Computed values

formula; case; theory; remark; result
amorphous phase of In-Ga-Zn-O with 2:1:3 cation stoichiometry; Zn atom (bonded to 4 O at 1.97 to 2.11 Å), defect-free, quenched sample 3; LAK on r2SCAN geometries; "such values missed their lab check; a learned potential made the glass"; quadrupole coupling C_Q of ⁶⁷Zn 22.6 MHz
solid C4HF10Sb (SMILES FC(F)(F)[C](F)(F)[SbH][C](F)(F)C(F)(F)F); molecular crystal, space group P21/c, 4 formula units per primitive cell, an ordered model of a disordered crystal; r2SCAN+rVV10//rev-vdW-DF2; the same calculation in rev-vdW-DF2 missed its lab check on differences between like compounds; "static sublimation energy (no vibrations) 75.0 kJ/mol; sublimation enthalpy at 298 K 70.3 kJ/mol"
chlorine-passivated Ge(100)-2×1 surface with one chlorine atom on each dimer atom; "etch step (*Ge)2GeCl2 + HF(g) → (*Ge)GeCl2F + *GeH (HF breaking the Ge-Ge back bond; once the site has reacted with 1 Cl2), 1.28 nm² cell"; transition-state theory on RPBE//r2SCAN+rVV10; "r2SCAN+rVV10 missed its lab check on barriers; includes the strain of a crowded layer; this method's largest rise lies between other states"; "log10 of the rate of crossing the barrier in s⁻¹ (from the gas at 1 Torr, per free site, 25 °C) -5.2; log10 of the rate of crossing the barrier in s⁻¹ (from the gas at 1 Torr, per free site, 250 °C) -1.3; log10 of the rate of crossing the barrier in s⁻¹ (from the gas at 1 Torr, per free site, 600 °C) 1.0"
pristine monoclinic HfO2(001); "surface Hf atom (bonded to 6 O and H; 1.2 Å below the adsorbate-free surface's top heavy atom) beside reacted B2H6 (split into BH2 (on Hf and O) and BH4 (on Hf)), coverage 0.95 per nm²"; r2SCAN on r2SCAN+rVV10 geometries; "the surface is metastable, as it has a lower form; other products may be lower"; "Bader charge of Hf (ground state) 2.60 e; Bader charge of Hf (with the core hole, counting its charge) 2.73 e"